We ran r²SCAN on BaAuGa2 (R-3m, #166) and found that its product of resistivity and electron mean free path along the least favourable axis is 23.2 ×10⁻¹⁶ Ω m².
We ran r²SCAN on AuSc3N2 (P63/mmc, #194) and found that its product of resistivity and electron mean free path along the least favourable axis is 28.4 ×10⁻¹⁶ Ω m² and its spin polarization of the current is -8 %.
When ordered TiSe1.5S0.5 (Pm, #6) is calculated with r2SCAN+rVV10, the product of resistivity and electron mean free path along the least favourable axis is 431 ×10⁻¹⁶ Ω m².
We ran r²SCAN on Sc5Mg2Cu2Ag (P4/mbm, #127) and found that its product of resistivity and electron mean free path along the least favourable axis is 24.5 ×10⁻¹⁶ Ω m².